[r²SCAN] InGaZnO4 with an amorphous structure, O atom (bonded to 1 In, 1 Ga and 2 Zn; 3.16 Å from the defect) at an O vacancy holding one H (charge -1; as H on metal; the missing O was bonded to 1 Ga and 2 Zn; nearest metals Ga at 1.8 Å, Zn at 2.1 Å, In at 2.5 Å, Zn at 3.0 Å and Zn at 3.4 Å) (remark: such values missed their lab check; a learned potential made the glass; metals trap two of the electrons, and in HSE06 such forms are almost never as stable as charge +1; includes a lasting rearrangement of the glass; the sign means little, as η is near 1): quadrupole coupling C_Q of ¹⁷O = -2.86 MHz, field-gradient asymmetry η = 0.96